PET-OMat-S (machine-learned potential) gives a neutral Sr vacancy (site 4 of 5) in Sr14CaMg (P4/mmm) (32-atom cell, from the pure elements) an E_f of 0.88 eV. r²SCAN+SOC predicts that a neutral missing lanthanum atom (v_La) (next to 4 Cl and 2 In) in La4InCl5 (C2/m, no. 12) (30-atom supercell, referenced to the pure elements) (remark: doubtful: it includes the strain energy of another functional's geometry) has an E_f of 1.25 eV.